r²SCAN+rVV10 gives Pca2₁ HfO2 with 3.12% Sr on cation sites, compensated by vacancies on 1.56% of O sites ((001) thin film, -3% epitaxial strain, one Hf31SrO63 SQS supercell, lowest unconstrained path found for ferroelectric switching of 32 f.u.) (remark: not checked against measurements; the path passes a structure below both polar states) a ΔEsw (switching barrier) of 31.1 meV per formula unit. DFT-r2SCAN predicts that niobium nitride (Fm-3m) ((110)[1-10] shear loading, all other σij = 0) (remark: in r2SCAN the structure is unstable, or nearly so, even before it's strained) has an interatomic distance of the most elongated Nb-N neighbor pair at 17.5% applied shear strain of 2.468 Å and an interatomic distance of the most elongated Nb-N neighbor pair at 21% applied shear strain of 2.530 Å. one-shot HSE06 on r²SCAN+rVV10 orbitals and geometries gives a free-standing (111) slab of polar orthorhombic (Pca21) ZrO2 with 5 cation layers (polar axis [001], (1×2) surface cell of 92 Å² with 3 × (OH⁻ adsorbed on the P+ surface, H⁺ on the P− surface)) (remark: not checked against measurements) an E(parent bulk) − E(monoclinic P21/c bulk) of 62.4 meV per cation. DFT-r2SCAN predicts that MgCu2-type Al2Ca has an a-axis lattice constant of 7.9829 Å. When it is measured, a = 8.02 Å (C15 Laves).